Calculated properties

LAK on r2SCAN geometries predicts that an O atom (bonded to 1 In, 2 Ga and 1 Zn; to 2 Ga and 1 Zn without the defect; 3.90 Å from the defect) at interstitial H (charge -1; as a hydroxyl; nearest metals In at 2.6 Å, Zn at 2.6 Å, Ga at 3.0 Å, Ga at 3.0 Å and Ga at 3.1 Å) in low-density amorphous structure of InGaZnO₄ at 5.24 grams per cubic centimetre (remark: such values missed their lab check; a learned potential made the glass; metals trap two of the electrons, and in HSE06 such forms are almost never as stable as charge +1) has a quadrupole coupling C_Q of ¹⁷O of 3.64 MHz.